Calculated properties

Q: What does DD-r²SCAN give for a substitutional Be impurity at the Hf site in baddeleyite-type hafnium oxide (spin magnetic moments of 0 and 1 μB in charge states 0 and -1, respectively, metastable in charge state -1) (remark: it has rearranged away from the named sites; the same atoms are lower as another defect; one charge is never the lowest (negative U); such values missed their lab check)?
A: The relaxation energy (charge -1, from the geometry of charge 0) is 4.31 eV.

Q: What does HISS give for a substitutional C impurity at the N site in β-silicon nitride (N site with 3 Si ligands, mean bond length 1.73 Å, net spin moment 0 μB when the charge is +1 and 1 μB when it is 0) (remark: such values missed their lab check)?
A: The relaxation energy (charge +1, from the geometry of charge 0) is 1.35 eV and the relaxation energy (charge 0, from the geometry of charge +1) is 3.96 eV.

Q: What does r2SCAN give for Os on Si's site in α-quartz SiO2 in P3221 (net spin 2 μB at charge -2 and 3 μB at charge -3) (remark: a lower electronic state was found; an unsure charge correction; such values missed their lab check)?
A: The relaxation energy (charge -2, from the geometry of charge -3) is 1.36 eV, the Huang Rhys factor (charge -2, from the geometry of charge -3) is 45, the effective phonon energy (charge -2, along the -2/-3 configuration coordinate) is 24 meV, the relaxation energy (charge -3, from the geometry of charge -2) is 1.48 eV, the Huang Rhys factor (charge -3, from the geometry of charge -2) is 50 and the effective phonon energy (charge -3, along the -2/-3 configuration coordinate) is 24 meV.

Task: estimate the HISS result for the Al–vacancy pair in diamond cubic silicon (spin state with total moment 2 μB for defect charge -1 and 1 μB for defect charge -2) (remark: the spin is unsure; it has rearranged away from the named sites; such values missed their lab check).
Answer: relaxation energy (charge -1, from the geometry of charge -2) 0.17 eV and relaxation energy (charge -2, from the geometry of charge -1) 0.32 eV

Q: What does DD-r²SCAN give for Ti on Si's site next to a vacancy of C in 4H-SiC in P63mc (on the hexagonal site of C and the quasi-cubic site of Si, net spin 1 μB at charge +1 and 0 μB at charge 0) (remark: the spin is unsure; a lower electronic state was found; such values missed their lab check)?
A: The relaxation energy (charge +1, from the geometry of charge 0) is 0.46 eV, the Huang Rhys factor (charge +1, from the geometry of charge 0) is 9.6, the effective phonon energy (charge +1, along the +1/0 configuration coordinate) is 43 meV, the relaxation energy (charge 0, from the geometry of charge +1) is 0.46 eV, the Huang Rhys factor (charge 0, from the geometry of charge +1) is 9.0 and the effective phonon energy (charge 0, along the +1/0 configuration coordinate) is 45 meV.

Q: What does r2SCAN give for a substitutional K impurity at the Ga site in wurtzite gallium nitride in P6₃mc (spin state with total moment 1 μB for defect charge +1 and 2 μB for defect charge 0) (remark: the spin is unsure; may be a broken-symmetry spin state; such values missed their lab check)?
A: The relaxation energy (charge +1, from the geometry of charge 0) is 0.35 eV, the Huang Rhys factor (charge +1, from the geometry of charge 0) is 8.7, the effective phonon energy (charge +1, along the +1/0 configuration coordinate) is 29 meV, the relaxation energy (charge 0, from the geometry of charge +1) is 0.32 eV, the Huang Rhys factor (charge 0, from the geometry of charge +1) is 7.9 and the effective phonon energy (charge 0, along the +1/0 configuration coordinate) is 28 meV.